First-principles data

[LAK on r²SCAN geometries] amorphous In-Ga-O with In:Ga = 2:1, In atom (bonded to 6 O; 2.98 Å from the defect) at interstitial H (charge +1; as a hydroxyl; nearest metals In at 2.5 Å, In at 2.6 Å, Ga at 2.6 Å, In at 3.0 Å and In at 3.3 Å) (remark: such values missed their lab check, which had only other elements; a learned potential made the glass): nuclear quadrupole interaction constant C_Q(¹¹⁵In) = 267 MHz
[LAK on r²SCAN geometries] amorphous In-Zn-O with In:Zn = 5:1, In atom (bonded to 6 O; 3.76 Å from the defect) at an O vacancy holding one H (charge -1; as H on metal; the missing O was bonded to 4 In; nearest metals In at 2.0 Å, In at 2.2 Å, In at 2.3 Å, In at 2.4 Å and Zn at 3.3 Å) (remark: such values missed their lab check, which had only other elements; a learned potential made the glass; it may ionize in a larger cell; metals trap two of the electrons, and in HSE06 such forms are almost never as stable as charge +1): nuclear quadrupole interaction constant C_Q(¹¹⁵In) = 169 MHz